Calculated properties

Within v2-sregTM, the (10-10) surface of δ-Al3Pd2 in #164 (18.2 Å thick film) is found to have a density of electronic states g(E) within roughly 0.2 eV on either side of the Fermi level of 0.293 states/eV per atom. Within HSE, a (110) film of MgPdAuZn (about 13 Å thick, with Ag for the outermost Au) is found to have a density of electronic states g(E) within roughly 0.2 eV on either side of the Fermi level of 0.330 states/eV per atom. The (110) surface of ZrNiBi in F-43m (11.0 Å film) was studied in r²SCAN, where its density of electronic states g(E) within roughly 0.2 eV on either side of the Fermi level equals 0.483 states/eV per atom. Within GGA-PBEsol, a (100) film of Pb2Pd (around 14 angstroms thick, outermost lead swapped out for indium) is found to have a density of electronic states g(E) within roughly 0.2 eV on either side of the Fermi level of 0.577 states/eV per atom. The (11-20) surface of FeTaB4 in #191 (6.2 Å thick film) was studied in PBEsol+SOC, where its density of electronic states g(E) within roughly 0.2 eV on either side of the Fermi level equals 0.565 states/eV per atom, its maximum local spin moment equals 1.188 Bohr magnetons and its max. abs. orbital moment on a single atom equals 0.042 Bohr magnetons. Within PBEsol+SOC, Ni2UAs2 in #129 is found to have a density of electronic states g(E) within roughly 0.2 eV on either side of the Fermi level of 1.473 states/eV per atom, a maximum local spin moment of 1.613 Bohr magnetons and a max. abs. orbital moment on a single atom of 2.520 Bohr magnetons. Ga4Rh5Ta in #123 was studied in HSE, where its density of electronic states g(E) within roughly 0.2 eV on either side of the Fermi level equals 0.231 states/eV per atom. The (10-10) surface of AuNiPd2 in #166 (5.6 Å thick film) was studied in HISS, where its density of electronic states g(E) within roughly 0.2 eV on either side of the Fermi level equals 0.254 states/eV per atom, its electron spin polarization in an energy window around EF equals -22.49 % and its maximum local spin moment equals 1.536 Bohr magnetons. Au8Pd in #139 was studied in HSE, where its density of electronic states g(E) within roughly 0.2 eV on either side of the Fermi level equals 0.235 states/eV per atom. The (11-20) surface of ZnIrLa in #187 (4.3 Å thick film) was studied in r²SCAN (remark: doubtful), where its density of electronic states g(E) within roughly 0.2 eV on either side of the Fermi level equals 0.371 states/eV per atom. Within r²SCAN+rVV10, CuCo2Ti2 in #127 is found to have a density of electronic states g(E) within roughly 0.2 eV on either side of the Fermi level of 0.755 states/eV per atom. Within HSE, ordered InP0.25As0.75 in #166 is found to have a density of electronic states g(E) within roughly 0.2 eV on either side of the Fermi level of 0.476 states/eV per atom. InCu2Lu2 in #127 was studied in GGA-PBEsol, where its density of electronic states g(E) within roughly 0.2 eV on either side of the Fermi level equals 0.704 states/eV per atom. The (110) surface of rocksalt uranium antimonide (8.6 Å thick film) was studied in GGA-PBEsol, where its density of electronic states g(E) within roughly 0.2 eV on either side of the Fermi level equals 3.494 states/eV per atom, its electron spin polarization in an energy window around EF equals 86.48 % and its maximum local spin moment equals 2.523 Bohr magnetons. Within mBEEF, the (11-20) surface of MoWTa2P4 in #187 (8.1 Å thick film) is found to have a density of electronic states g(E) within roughly 0.2 eV on either side of the Fermi level of 0.817 states/eV per atom. TiZrHf2N4 in #156 was studied in HSE, where its density of electronic states g(E) within roughly 0.2 eV on either side of the Fermi level equals 0.236 states/eV per atom. The (100) surface of RuBaP in #129 (8.1 Å thick film) was studied in r²SCAN, where its density of electronic states g(E) within roughly 0.2 eV on either side of the Fermi level equals 0.706 states/eV per atom. The (001) surface of MgAgF4 in P21/c (10.8 Å film) was studied in GGA-PBEsol, where its density of electronic states g(E) within roughly 0.2 eV on either side of the Fermi level equals 0.633 states/eV per atom. The (100) surface of Co2YGe2 in #129 (8.0 Å thick film) was studied in HSE, where its density of electronic states g(E) within roughly 0.2 eV on either side of the Fermi level equals 0.356 states/eV per atom. TiCoGeSi in Pmn21 was studied in HSE, where its density of electronic states g(E) within roughly 0.2 eV on either side of the Fermi level equals 0.309 states/eV per atom. The (100) surface of MnMgGe in #129 (3.8 Å thick film) was studied in GGA-PBEsol, where its density of electronic states g(E) within roughly 0.2 eV on either side of the Fermi level equals 0.748 states/eV per atom, its electron spin polarization in an energy window around EF equals -25.41 % and its maximum local spin moment equals 2.781 Bohr magnetons. The (100) surface of Co3Mn in #139 (5.2 Å thick film) was studied in HSE, where its density of electronic states g(E) within roughly 0.2 eV on either side of the Fermi level equals 0.197 states/eV per atom, its electron spin polarization in an energy window around EF equals 9.01 % and its maximum local spin moment equals 4.114 Bohr magnetons. A sheet of VSe2 in R3m (3 layers) was studied in rVV10, where its density of electronic states g(E) within roughly 0.2 eV on either side of the Fermi level equals 0.307 states/eV per atom, its electron spin polarization in an energy window around EF equals -68.01 % and its maximum local spin moment equals 0.961 Bohr magnetons. The (001) surface of CrRu3 in Pmmn (9.2 Å film) was studied in GGA-PBEsol, where its density of electronic states g(E) within roughly 0.2 eV on either side of the Fermi level equals 0.997 states/eV per atom.